DFT results

1. HgAs2O6 [P-31m]: r2SCAN+SOC intrinsic conductivity normalised by the relaxation time τ at 900 K 0.0022 ×10¹⁸ per Ω m s